At the r2SCAN+rVV10 level, P6/mmm LaGa2(10-12) on C2/c SrAl4O7(001) shows a minimum interfacial distance of 2.22 angstrom and an interface dipole of -0.395 eV.